- RhI2 adsorbed on Rh(111): rev-vdW-DF2 nearest-neighbour distance from adsorbate Rh to surface Rh 2.57 Å, d(I_ads–Rh_surf), shortest 2.66 Å, internal Rh-I bond length of the adsorbate 2.63 Å